MACE-MPA-0 (machine-learned potential) run on BaRuGa3 (I4mm) finished: lowest optical phonon at the zone centre (negative if imaginary) = 66.81 cm⁻¹
DD-PBE0 run on SrInGaSnO₆ (R3), on the lattice of SrAlInSnO6 finished: computed band gap = 4.24 eV
r2SCAN run on KLiS (P6̄m2) finished: electron effective mass = 0.37 m_e
PBEsol+DMFT run on Sc₄ZrTi₃In₄ (C2/m) finished: largest lasting moment of a d shell in the paramagnet = 1.296 μB, largest instantaneous moment of a d shell = 1.972 μB
HISS run on Be₂Hg₂STe₃ (Pmm2) finished: lowest optical phonon at the zone centre (negative if imaginary) = 15.53 cm⁻¹
PBEsol run on Cd3Sn (Pm-3m) (remark: doubtful) finished: density of states within about 0.2 eV of the Fermi level = 0.445 states/eV per atom, mean Fermi velocity = 11.83 10⁵ m/s
HSE12 run on Ag₂AuTlTiO₄ (P4̄2m) finished: electron effective mass = 0.67 m_e
r2SCAN+D3(BJ) run on CuAlTe2 (Pm), at 2 GPa finished: longest distance from Al to its first shell of neighbours = 2.762 Å, change in volume = -6.772 %
PBEsol run on V₂W₃CN₄ (P3m1) finished: density of states within about 0.2 eV of the Fermi level = 0.394 states/eV per atom, shear modulus (Hill average) = 246.6 GPa, Young's modulus (Hill average) = 608.8 GPa, elastic constant C11 = 713.9 GPa, elastic constant C12 = 184.7 GPa, elastic constant C13 = 195.2 GPa
HISS run on Pb₄SnS₄Se (R3̄m), +1% biaxial strain in the (0001) plane finished: computed smallest direct gap = 0.736 eV, energy relative to the unstrained cell = 1.431 meV/atom, mean in-plane stress, positive in tension = 0.871 GPa
HSE06 run on Mo₂CSi (Pmm2) finished: volume = 12.6 Å³/atom
PET-OMat-S+D3(BJ) (machine-learned potential) run on Cd₄ZnS₅ (I4̄m2) finished: shear modulus (Hill average) = 18.22 GPa, Young's modulus (Hill average) = 49.78 GPa, elastic constant C11 = 91.56 GPa, elastic constant C12 = 37.10 GPa, elastic constant C13 = 55.39 GPa, elastic constant C33 = 77.17 GPa